First-principles data

[r²SCAN+rVV10] Br6 Ge2 Li1 Na1 [C2/c, No. 15]: energy spacing of the two uppermost valence bands = 0.00 eV